DFT results

| crystal | space group | case | theory | nearest-neighbor Ni-P distance (charge state 0) [angstrom] | displacement of Ni from the lattice site in charge state 0 [angstrom] | nearest-neighbor Ni-P distance (charge state -1) [angstrom] | displacement of Ni from the lattice site in charge state -1 [angstrom] |
|---|---|---|---|---|---|---|---|
| GaAl3P4 | P-43m | Ni on Al's site, an ordered alloy | DD-RSH-CAM | 2.37 | 0.05 | 2.39 | 0.09 |